Simulation summary

compound, space group, case, theory, remark, result
NbRuSi (niobium ruthenium silicide), "P6̄2m, No. 189", -, WC, -, density of states within about 0.2 eV of the Fermi energy 0.736 states/eV per atom
intermetallic NiAg₃, "P4/nmm, No. 129", at the lattice parameters of NiPt₃, WC, -, density of states within about 0.2 eV of the Fermi energy 0.617 states/eV per atom; electron spin polarization in an energy window around E_F -41.57 %; highest spin moment of any atom 0.385 μ_B
LiHf₂Cl₆ (lithium hafnium chloride), "P3̄1m, No. 162", -, r²SCAN, -, density of states within about 0.2 eV of the Fermi energy 0.795 states/eV per atom
B2 PtAl, Pm-3m, -, r²SCAN, "doubtful: the average over energy may be far from the value at the Fermi level itself, and can even change the other way", density of states within about 0.2 eV of the Fermi energy 0.312 states/eV per atom
Zr₄CrN₅ (zirconium chromium nitride), "R3̄m, No. 166", -, MS2, -, density of states within about 0.2 eV of the Fermi energy 0.300 states/eV per atom; electron spin polarization in an energy window around E_F -13.86 %; highest spin moment of any atom 2.425 μ_B
intermetallic FePt₆Ag, "P4/mmm, No. 123", -, r2SCAN-L, doubtful, density of states within about 0.2 eV of the Fermi energy 0.856 states/eV per atom
intermetallic TaPd₄, "I4/m, No. 87", at the lattice parameters of TaNi₄, GGA-PBEsol, -, density of states within about 0.2 eV of the Fermi energy 0.593 states/eV per atom
PSb₃Ti, "Pm, No. 6", uniaxial strain ε = +2% along [010], optPBE-vdW, -, density of states within about 0.2 eV of the Fermi energy 0.701 states/eV per atom; tension-positive uniaxial stress 1.224 GPa
intermetallic Co₃Ni, "R3̄m, No. 166", "(0001) in-plane biaxial strain of +3%, no out-of-plane cell relaxation", AM05, -, density of states within about 0.2 eV of the Fermi energy 1.194 states/eV per atom; average band velocity magnitude at E_F 2.817 10⁵ m/s; electron spin polarization in an energy window around E_F -73.07 %; highest spin moment of any atom 1.654 μ_B; E_strained − E_unstrained 33.90 meV atom⁻¹; average of the two in-plane principal stresses (tension taken as positive) 16.03 GPa
CaCuFeGe₂ (calcium copper iron germanide), "I4̄m2, No. 119", under biaxial strain of -1.2% in the (001) plane, r²SCAN, not the ground state, density of states within about 0.2 eV of the Fermi energy 0.522 states/eV per atom; electron spin polarization in an energy window around E_F -34.76 %; highest spin moment of any atom 2.837 μ_B
Ta₅VPtSb (tantalum vanadium platinum antimonide), "Pmm2, No. 25", -, r²SCAN, -, density of states within about 0.2 eV of the Fermi energy 0.901 states/eV per atom; electron spin polarization in an energy window around E_F 10.57 %; G_Hill 87.70 GPa; Young's modulus E in the Hill approximation 230.6 GPa; highest spin moment of any atom 1.339 μ_B; Poisson's ratio ν_H in the Hill approximation 0.315
Al₂Ga₃N₄Sb, "Cm, No. 8", under biaxial strain of +2% in the (001) plane, SG4, -, density of states within about 0.2 eV of the Fermi energy 0.184 states/eV per atom
EuNiSnGe₂ (europium nickel tin germanide), "I4mm, No. 107", -, GGA-PBEsol, -, density of states within about 0.2 eV of the Fermi energy 0.695 states/eV per atom; electron spin polarization in an energy window around E_F 51.33 %; highest spin moment of any atom 6.524 μ_B
Fe4Co5, I4/mmm, -, GGA-PBEsol, -, density of states within about 0.2 eV of the Fermi energy 0.868 states/eV per atom; electron spin polarization in an energy window around E_F -68.05 %; G_Hill 103.5 GPa; Young's modulus E in the Hill approximation 268.8 GPa; elastic stiffness coefficient c11 300.6 GPa; elastic stiffness coefficient c12 181.4 GPa
intermetallic HfAu₅, "Cmmm, No. 65", -, vdW-DF-cx, -, density of states within about 0.2 eV of the Fermi energy 0.443 states/eV per atom
TaW6Ru, P4/mmm, -, vdW-DF3-opt1, -, density of states within about 0.2 eV of the Fermi energy 0.723 states/eV per atom
intermetallic TaNi₇, "C2/m, No. 12", -, PBEsol+SOC, -, density of states within about 0.2 eV of the Fermi energy 1.312 states/eV per atom; highest spin moment of any atom 0.189 μ_B; maximum on-site orbital magnetic moment (absolute value) 0.018 μ_B
intermetallic TiNi₅Cu₂, "I4/mmm, No. 139", -, r2SCAN+rVV10, "doubtful: the average over energy may be far from the value at the Fermi level itself, and can even change the other way", density of states within about 0.2 eV of the Fermi energy 0.687 states/eV per atom
Ge₃HfSiW, "C2, No. 5", -, r2SCAN+rVV10, -, density of states within about 0.2 eV of the Fermi energy 0.217 states/eV per atom
Sr₃RuO₆ (strontium ruthenium oxide), "C2/m, No. 12", uniaxial strain ε = -1.5% along [100], r²SCAN, -, density of states within about 0.2 eV of the Fermi energy 0.434 states/eV per atom; electron spin polarization in an energy window around E_F 100 %; highest spin moment of any atom 1.439 μ_B; E_strained − E_unstrained 1.572 meV atom⁻¹; tension-positive uniaxial stress -2.198 GPa
HNiTe₂, "Pmn2₁, No. 31", -, rev-vdW-DF2, -, density of states within about 0.2 eV of the Fermi energy 0.347 states/eV per atom
ZrTaCr₂C₄ (zirconium tantalum chromium carbide), "R3̄m, No. 166", -, r²SCAN, -, density of states within about 0.2 eV of the Fermi energy 0.336 states/eV per atom; electron spin polarization in an energy window around E_F 53.66 %; highest spin moment of any atom 2.404 μ_B
intermetallic Pd₂Al₃, "P6₃/mmc, No. 194", -, rev-vdW-DF2, -, density of states within about 0.2 eV of the Fermi energy 0.416 states/eV per atom
V₂B (vanadium boride), "I4/mcm, No. 140", at p = 10 GPa, LDA, -, density of states within about 0.2 eV of the Fermi energy 0.586 states/eV per atom
Cr3Si-type NiV₃, -, uniaxial strain ε = -2% along [111], SG4, -, density of states within about 0.2 eV of the Fermi energy 1.462 states/eV per atom; E_strained − E_unstrained 3.570 meV atom⁻¹; tension-positive uniaxial stress -4.548 GPa
intermetallic Sr₂IrRhZn₄, "Amm2, No. 38", -, r²SCAN, -, density of states within about 0.2 eV of the Fermi energy 0.482 states/eV per atom
Ni3In, P63/mmc, no spin, GGA-PBEsol, -, density of states within about 0.2 eV of the Fermi energy 1.411 states/eV per atom; total energy minus that of the run with ferromagnetic starting moments 2.52 meV per Ni atom
Pd₃Si₄ (palladium silicide), "C2/m, No. 12", "(001) in-plane biaxial strain of +2%, no out-of-plane cell relaxation", N12, -, density of states within about 0.2 eV of the Fermi energy 0.363 states/eV per atom
intermetallic PtPd₃Ni₄, "I4/mmm, No. 139", "(001) in-plane biaxial strain of +3%, no out-of-plane cell relaxation", r²SCAN, -, density of states within about 0.2 eV of the Fermi energy 1.232 states/eV per atom; electron spin polarization in an energy window around E_F -77.72 %; highest spin moment of any atom 0.946 μ_B
intermetallic ZrCuAl, "Imma, No. 74", -, LAK, -, density of states within about 0.2 eV of the Fermi energy 1.057 states/eV per atom
C40 tantalum disilicide, "P6₄22, No. 181", under biaxial strain of +0.75% in the (0001) plane, v2-sregTM, -, density of states within about 0.2 eV of the Fermi energy 0.340 states/eV per atom
Sr₂IrO₄ (distrontium iridium tetroxide), "I4/mmm, No. 139", -, BLYP, -, density of states within about 0.2 eV of the Fermi energy 0.534 states/eV per atom